With r2SCAN on r2SCAN+rVV10 geometries, we obtain for an N atom (in C7H11HfN; bonded to 2 C and Hf, and to Hf of the surface) of the adsorbed product of the step O-H* + O-Hf(C5H5)(NMe2)2* → (O)2Hf(C5H5)(NMe2)* + HNMe2 (earlier: HfCp(NMe2)3 binds at O-H and loses NMe2 as HNMe2) on amorphous HfO2 with 6.7 OH per nm² (coverage 0.84 per nm²) (remark: one small patch, and a learned potential made the glass; the product may have lower forms) a Q_Bader of N (ground state) of -1.29 e, a net Bader charge of the core-ionized nitrogen atom, core-hole charge included of -1.21 e and an adsorbate's uptake of Bader electrons in response to core ionisation (overstates the charge transfer) of 0.23.
Calculations on Hf on Si's site next to a vacancy of N in β-Si3N4 (P63/m) (charge +3, on the N site with 3 Si at 1.73 Å) with DFT-r2SCAN (remark: the vacancy's electrons may be shared out unevenly) yield a q_Bader(N) averaged over 2 atoms 3.2 Å from the defect center of -2.30 e, a q_Bader(N) averaged over 2 atoms 3.4 Å from the defect center of -2.30 e, a Bader charge on a single N atom at 3.5 Å from the defect centre of -2.28 e, a Bader charge on a single N atom at 4.9 Å from the defect centre of -2.28 e and a Bader charge on a single N atom at 5.2 Å from the defect centre of -2.28 e.
With r2SCAN on r2SCAN+rVV10 geometries, we obtain for a surface N atom (bonded to 3 H and Ga; donating an H bond to F, donating an H bond to N; 0.1 Å above the adsorbate-free surface's top heavy atom) beside reacted HF (split into F (with no bond to the surface) and H (on N)) on GaN (101̄0) face with all top gallium sites singly occupied by NH₂ and all top nitrogen sites singly occupied by hydrogen (coverage = 1.01/nm2) (remark: other products may be lower) a Q_Bader of N (ground state) of -1.39 e and a net Bader charge of the core-ionized nitrogen atom, core-hole charge included of -1.36 e.
Calculations on an N atom (in a molecule with no bond to the surface; bonded to 2 C and Si; accepting an H bond from O) of intact adsorbed SiH3(NMe2) on α-cristobalite SiO₂(101) surface with 4.9 single silanol groups per nm² (coverage = 0.61/nm2) with r2SCAN on r2SCAN+rVV10 geometries yield a Q_Bader of N (ground state) of -1.53 e, a net Bader charge of the core-ionized nitrogen atom, core-hole charge included of -1.33 e and an adsorbate's uptake of Bader electrons in response to core ionisation (overstates the charge transfer) of 0.10.
Calculations on a surface N atom (bonded to H and 3 Ti, and to Al of the adsorbate; donating an H bond to N; 0.2 Å above the adsorbate-free surface's top heavy atom) beside intact adsorbed AlMe3 on TiN(111) with a full NH adlayer extending the nitrogen sublattice (coverage = 1.08/nm2) with r2SCAN on r2SCAN+rVV10 geometries (remark: an idealized termination) yield a Q_Bader of N (ground state) of -1.72 e and a net Bader charge of the core-ionized nitrogen atom, core-hole charge included of -1.48 e.